Compound  Method  Remark  Thermochemical threshold energy at 0 K [eV]
gas-phase electron-impact dissociative ionization e + MoOClI → MoOCl⁺ + I + 2e  CCSD(T)//ωB97X-D3(BJ)  not checked against measurements; some of this molecule's thresholds have a large triples correction  11.37